DFT results

* RbHg(OCN)3 [Pnma]: r2SCAN closest C–O contact distance 1.18 Å, closest C–N contact distance 1.20 Å, closest Hg–N contact distance 2.10 Å, closest Rb–O contact distance 2.90 Å